Calculated properties

crystal; symmetry; case; functional; result
Sr2AuP; P21/m; at 600 K; r2SCAN+rVV10; "a-axis lattice thermal conductivity of a single 100 nm grain 0.78 W/mK; κ_L along b in a single 100 nm grain 0.82 W/mK; phonon thermal conductivity in the c direction inside one 100 nm grain 0.82 W/mK"
BaNi2V2O8; R-3; at 300 K; r2SCAN+U; "v_median of heat carriers along the axis of largest κ 2.1 km s⁻¹; median τ_ph (heat carriers, highest-κ direction) 6.3 ps"